## orthorhombic ZnGeN2 (Pna21), temperature: 300, grain: 20
Boltzmann equation in PET-MAD, on a structure that the potential relaxed and DFT didn't results
MLIP-BTE fraction of phonon thermal conductivity arising from intermode tunneling at 300 K: 0.34 %
MLIP-BTE ratio of four-phonon to total scattering for heat-conducting modes at T = 300 K: 3.4 %
cutoff MFP giving half of the total lattice thermal conductivity at 300 K by the BTE with a machine-learned force field: 464.5 nm
BTE-calculated a-axis lattice thermal conductivity κ_L at T = 300 K using a machine learning potential (MLP): 68.28 W/(m K)
κ_lat along the b axis at 300 K from the phonon Boltzmann equation with a machine-learned potential: 64.12 W/(m K)
κ_L along c at 300 K (MLIP-BTE): 73.65 W/(m K)

## zirconium(IV) silicate (ZrSiO₄) (I4₁/amd), temperature: 300
Boltzmann equation in PET-MAD, on a structure that the potential relaxed and DFT didn't results
MLIP-BTE fraction of phonon thermal conductivity arising from intermode tunneling at 300 K: 1.57 %
MLIP-BTE ratio of four-phonon to total scattering for heat-conducting modes at T = 300 K: 3.7 %
cutoff MFP giving half of the total lattice thermal conductivity at 300 K by the BTE with a machine-learned force field: 49.6 nm
BTE-calculated a-axis lattice thermal conductivity κ_L at T = 300 K using a machine learning potential (MLP): 20.22 W/(m K)
κ_lat along the b axis at 300 K from the phonon Boltzmann equation with a machine-learned potential: 20.22 W/(m K)
κ_L along c at 300 K (MLIP-BTE): 29.78 W/(m K)
experimental value: thermal conductivity 0.0401 W/(cm K) (zircon, single crystal, in the basal plane, 318.7 K, natural crystal with some impurity), thermal conductivity 4.05 W/(m K) (zircon, single crystal, along c, 311 K, natural mineral, high vacuum apparatus)

## ZnIn4P4S (R3m), temperature: 300, grain: 20
Boltzmann equation in PET-MAD, on a structure that the potential relaxed and DFT didn't results
MLIP-BTE fraction of phonon thermal conductivity arising from intermode tunneling at 300 K: 1.18 %
MLIP-BTE ratio of four-phonon to total scattering for heat-conducting modes at T = 300 K: 16.2 %
cutoff MFP giving half of the total lattice thermal conductivity at 300 K by the BTE with a machine-learned force field: 177.6 nm
BTE-calculated a-axis lattice thermal conductivity κ_L at T = 300 K using a machine learning potential (MLP): 11.54 W/(m K)
κ_lat along the b axis at 300 K from the phonon Boltzmann equation with a machine-learned potential: 11.54 W/(m K)
κ_L along c at 300 K (MLIP-BTE): 13.98 W/(m K)

## Cu2 Hg1 S3 Se1 Si1 (Cm), temperature: 300
Boltzmann equation in PET-MAD, on a structure that the potential relaxed and DFT didn't results
MLIP-BTE fraction of phonon thermal conductivity arising from intermode tunneling at 300 K: 9.81 %
MLIP-BTE ratio of four-phonon to total scattering for heat-conducting modes at T = 300 K: 19.7 %
cutoff MFP giving half of the total lattice thermal conductivity at 300 K by the BTE with a machine-learned force field: 22.2 nm
BTE-calculated a-axis lattice thermal conductivity κ_L at T = 300 K using a machine learning potential (MLP): 1.31 W/(m K)
κ_lat along the b axis at 300 K from the phonon Boltzmann equation with a machine-learned potential: 1.33 W/(m K)
κ_L along c at 300 K (MLIP-BTE): 1.06 W/(m K)

## F3 Li1 Mg1 (R3̄), temperature: 300
Boltzmann equation in PET-MAD, on a structure that the potential relaxed and DFT didn't results
MLIP-BTE fraction of phonon thermal conductivity arising from intermode tunneling at 300 K: 12.86 %
MLIP-BTE ratio of four-phonon to total scattering for heat-conducting modes at T = 300 K: 12.3 %
cutoff MFP giving half of the total lattice thermal conductivity at 300 K by the BTE with a machine-learned force field: 9.5 nm
BTE-calculated a-axis lattice thermal conductivity κ_L at T = 300 K using a machine learning potential (MLP): 6.07 W/(m K)
κ_lat along the b axis at 300 K from the phonon Boltzmann equation with a machine-learned potential: 6.07 W/(m K)
κ_L along c at 300 K (MLIP-BTE): 4.27 W/(m K)

## In1 S3 Sc1 (Fddd), temperature: 300
Boltzmann equation in PET-MAD, on a structure that the potential relaxed and DFT didn't results
MLIP-BTE fraction of phonon thermal conductivity arising from intermode tunneling at 300 K: 27.41 %
MLIP-BTE ratio of four-phonon to total scattering for heat-conducting modes at T = 300 K: 15.6 %
cutoff MFP giving half of the total lattice thermal conductivity at 300 K by the BTE with a machine-learned force field: 14.7 nm
BTE-calculated a-axis lattice thermal conductivity κ_L at T = 300 K using a machine learning potential (MLP): 1.31 W/(m K)
κ_lat along the b axis at 300 K from the phonon Boltzmann equation with a machine-learned potential: 0.97 W/(m K)
κ_L along c at 300 K (MLIP-BTE): 1.44 W/(m K)

## Ba2ZnGe2O7 (P-421m), temperature: 300
Boltzmann equation in PET-MAD, on a structure that the potential relaxed and DFT didn't results
MLIP-BTE fraction of phonon thermal conductivity arising from intermode tunneling at 300 K: 13.61 %
MLIP-BTE ratio of four-phonon to total scattering for heat-conducting modes at T = 300 K: 7.5 %
cutoff MFP giving half of the total lattice thermal conductivity at 300 K by the BTE with a machine-learned force field: 41.2 nm
BTE-calculated a-axis lattice thermal conductivity κ_L at T = 300 K using a machine learning potential (MLP): 2.33 W/(m K)
κ_lat along the b axis at 300 K from the phonon Boltzmann equation with a machine-learned potential: 2.33 W/(m K)
κ_L along c at 300 K (MLIP-BTE): 2.04 W/(m K)

## Bi2 Cd1 O9 Sb2 (P2/c), temperature: 300
Boltzmann equation in PET-MAD, on a structure that the potential relaxed and DFT didn't results
MLIP-BTE fraction of phonon thermal conductivity arising from intermode tunneling at 300 K: 25.53 %
MLIP-BTE ratio of four-phonon to total scattering for heat-conducting modes at T = 300 K: 9.2 %
cutoff MFP giving half of the total lattice thermal conductivity at 300 K by the BTE with a machine-learned force field: 9.7 nm
BTE-calculated a-axis lattice thermal conductivity κ_L at T = 300 K using a machine learning potential (MLP): 1.62 W/(m K)
κ_lat along the b axis at 300 K from the phonon Boltzmann equation with a machine-learned potential: 1.46 W/(m K)
κ_L along c at 300 K (MLIP-BTE): 1.64 W/(m K)

## Al11 N1 O15 (P1), temperature: 300
Boltzmann equation in PET-MAD, on a structure that the potential relaxed and DFT didn't results
MLIP-BTE fraction of phonon thermal conductivity arising from intermode tunneling at 300 K: 3.26 %
MLIP-BTE ratio of four-phonon to total scattering for heat-conducting modes at T = 300 K: 2.3 %
cutoff MFP giving half of the total lattice thermal conductivity at 300 K by the BTE with a machine-learned force field: 103.2 nm
BTE-calculated a-axis lattice thermal conductivity κ_L at T = 300 K using a machine learning potential (MLP): 25.48 W/(m K)
κ_lat along the b axis at 300 K from the phonon Boltzmann equation with a machine-learned potential: 26.53 W/(m K)
κ_L along c at 300 K (MLIP-BTE): 22.40 W/(m K)

## magnesium silicon nitride (MgSiN₂) (Pna2₁), temperature: 300
Boltzmann equation in PET-MAD, on a structure that the potential relaxed and DFT didn't results
MLIP-BTE fraction of phonon thermal conductivity arising from intermode tunneling at 300 K: 0.69 %
MLIP-BTE ratio of four-phonon to total scattering for heat-conducting modes at T = 300 K: 1.9 %
cutoff MFP giving half of the total lattice thermal conductivity at 300 K by the BTE with a machine-learned force field: 179.9 nm
BTE-calculated a-axis lattice thermal conductivity κ_L at T = 300 K using a machine learning potential (MLP): 46.38 W/(m K)
κ_lat along the b axis at 300 K from the phonon Boltzmann equation with a machine-learned potential: 49.79 W/(m K)
κ_L along c at 300 K (MLIP-BTE): 49.48 W/(m K)

## α-trizinc diphosphate (C2/c), temperature: 300
Boltzmann equation in PET-MAD, on a structure that the potential relaxed and DFT didn't results
MLIP-BTE fraction of phonon thermal conductivity arising from intermode tunneling at 300 K: 15.52 %
MLIP-BTE ratio of four-phonon to total scattering for heat-conducting modes at T = 300 K: 21.4 %
cutoff MFP giving half of the total lattice thermal conductivity at 300 K by the BTE with a machine-learned force field: 15.5 nm
BTE-calculated a-axis lattice thermal conductivity κ_L at T = 300 K using a machine learning potential (MLP): 2.07 W/(m K)
κ_lat along the b axis at 300 K from the phonon Boltzmann equation with a machine-learned potential: 2.28 W/(m K)
κ_L along c at 300 K (MLIP-BTE): 1.82 W/(m K)

## Bi2 Ca1 Se4 (R3̄m), temperature: 300
Boltzmann equation in PET-MAD, on a structure that the potential relaxed and DFT didn't results
MLIP-BTE fraction of phonon thermal conductivity arising from intermode tunneling at 300 K: 10.41 %
MLIP-BTE ratio of four-phonon to total scattering for heat-conducting modes at T = 300 K: 6.7 %
cutoff MFP giving half of the total lattice thermal conductivity at 300 K by the BTE with a machine-learned force field: 36.3 nm
BTE-calculated a-axis lattice thermal conductivity κ_L at T = 300 K using a machine learning potential (MLP): 3.11 W/(m K)
κ_lat along the b axis at 300 K from the phonon Boltzmann equation with a machine-learned potential: 3.11 W/(m K)
κ_L along c at 300 K (MLIP-BTE): 0.64 W/(m K)

## Cu1 Ga1 Te3 Zn1 (Cm), temperature: 300
Boltzmann equation in PET-MAD, on a structure that the potential relaxed and DFT didn't results
MLIP-BTE fraction of phonon thermal conductivity arising from intermode tunneling at 300 K: 0.47 %
MLIP-BTE ratio of four-phonon to total scattering for heat-conducting modes at T = 300 K: 15.2 %
cutoff MFP giving half of the total lattice thermal conductivity at 300 K by the BTE with a machine-learned force field: 145.7 nm
BTE-calculated a-axis lattice thermal conductivity κ_L at T = 300 K using a machine learning potential (MLP): 11.66 W/(m K)
κ_lat along the b axis at 300 K from the phonon Boltzmann equation with a machine-learned potential: 11.56 W/(m K)
κ_L along c at 300 K (MLIP-BTE): 10.83 W/(m K)

## ordered Mg₀.₂₅Cd₀.₇₅Te (I4̄2m), temperature: 300
Boltzmann equation in PET-MAD, on a structure that the potential relaxed and DFT didn't results
MLIP-BTE fraction of phonon thermal conductivity arising from intermode tunneling at 300 K: 1.87 %
MLIP-BTE ratio of four-phonon to total scattering for heat-conducting modes at T = 300 K: 25.4 %
cutoff MFP giving half of the total lattice thermal conductivity at 300 K by the BTE with a machine-learned force field: 180.8 nm
BTE-calculated a-axis lattice thermal conductivity κ_L at T = 300 K using a machine learning potential (MLP): 4.61 W/(m K)
κ_lat along the b axis at 300 K from the phonon Boltzmann equation with a machine-learned potential: 4.61 W/(m K)
κ_L along c at 300 K (MLIP-BTE): 4.41 W/(m K)

## niningerite (magnesium monosulfide), temperature: 300
Boltzmann equation in PET-MAD, on a structure that the potential relaxed and DFT didn't results
MLIP-BTE fraction of phonon thermal conductivity arising from intermode tunneling at 300 K: 1.00 %
MLIP-BTE ratio of four-phonon to total scattering for heat-conducting modes at T = 300 K: 20.2 %
cutoff MFP giving half of the total lattice thermal conductivity at 300 K by the BTE with a machine-learned force field: 20.2 nm
BTE-calculated a-axis lattice thermal conductivity κ_L at T = 300 K using a machine learning potential (MLP): 17.80 W/(m K)
κ_lat along the b axis at 300 K from the phonon Boltzmann equation with a machine-learned potential: 17.80 W/(m K)
κ_L along c at 300 K (MLIP-BTE): 17.80 W/(m K)

## Lu2CO2N2 (P-3m1), temperature: 300
Boltzmann equation in PET-MAD, on a structure that the potential relaxed and DFT didn't results
MLIP-BTE fraction of phonon thermal conductivity arising from intermode tunneling at 300 K: 3.35 %
MLIP-BTE ratio of four-phonon to total scattering for heat-conducting modes at T = 300 K: 13.4 %
cutoff MFP giving half of the total lattice thermal conductivity at 300 K by the BTE with a machine-learned force field: 23.2 nm
BTE-calculated a-axis lattice thermal conductivity κ_L at T = 300 K using a machine learning potential (MLP): 7.71 W/(m K)
κ_lat along the b axis at 300 K from the phonon Boltzmann equation with a machine-learned potential: 7.71 W/(m K)
κ_L along c at 300 K (MLIP-BTE): 4.75 W/(m K)